Calculated properties

[r²SCAN+SOC] PtAg2F6 (No. 148) (remark: doubtful): electron effective mass = 4.06 mₑ